First-principles data

A Fe–S defect pair (Fe_Ga–S_N) in wurtzite GaN in P63mc (charge 0, spin 2, about Cs symmetry, nucleus: Fe with 3 N at 1.97 to 2.05 Å and 1 S at 2.29 Å, part of the defect and with the most spin) was studied in DD-PBE0 on HSE06 geometries (remark: transition-metal guests' couplings missed their lab check; the orbital term is left out, and may be large), where its isotropic ⁵⁷Fe hyperfine coupling a equals -8.30 MHz and its axial ⁵⁷Fe hyperfine coupling b (A∥ = a + 2b) equals 5.55 MHz.